At the DFT-r2SCAN level, TaMnB4 (P6/mmm) shows a net spin moment of 0.48 μB per atom.